Simulation summary

SiH$_2$Cl$_2$ + (CH$_3$)$_3$CNH$_2$ → SiHCl$_2$NHC(CH$_3$)$_3$ + H$_2$ (gas-phase protonolysis) by r²SCAN-D4//ωB97X-D3(BJ) → reaction enthalpy at 298 K -69.2 kJ/mol
gas-phase reaction Ni(MeCp)2 + HF → Ni(MeCp)F + MeCpH by ωB97M(2)//PBE0-D3(BJ) (remark: not checked against measurements) → reaction enthalpy at 298 K 91.6 kJ/mol
gas-phase reaction Sn(NEtMe)4 + HF → SnF(NEtMe)3 + HNEtMe by ωB97M-V//PBE0-D3(BJ) (remark: not checked against measurements) → reaction enthalpy at 298 K -72.7 kJ/mol, Gibbs energy of reaction at 298 K and 1 bar -87 kJ/mol, Gibbs energy of reaction at 500 K and 1 bar -97 kJ/mol, Gibbs energy of reaction at 700 K and 1 bar -107 kJ/mol
gas-phase reaction MoO2Br2 + SiH3NHSiH3 → MoO2(N(SiH3)2)Br + HBr, second reactant: a molecular model of an imide bridge; surface modeled: silicon nitride by r²SCAN-D4//ωB97X-D3(BJ) (remark: not checked against measurements) → reaction enthalpy at 298 K 32.9 kJ/mol
gas-phase reaction GeCl3(OMe) → GeHCl3 + HCHO by PBE0-D3(BJ) (remark: not checked against measurements) → reaction enthalpy at 298 K 127.5 kJ/mol, reaction entropy at 298 K and 1 bar 149 J/(mol K)
gas-phase reaction Ni(iPr-dad)2 → Ni(iPr-dad) + iPr-dad, iPr-dad: 1,4-diisopropyl-1,4-diazabutadiene by r²SCAN-D4//PBE0-D3(BJ) (remark: not checked against measurements; a ground state's spin is unsure) → reaction enthalpy at 298 K 286.6 kJ/mol
gas-phase reaction MoOCl4 → MoOCl3 + Cl by ωB97M(2)//PBE0-D3(BJ) → reaction enthalpy at 298 K 202.8 kJ/mol
gas-phase reaction WI6 + NH3 → WI5(NH2) + HI by r²SCAN-D4//PBE0-D3(BJ) (remark: not checked against measurements) → reaction enthalpy at 298 K 9.2 kJ/mol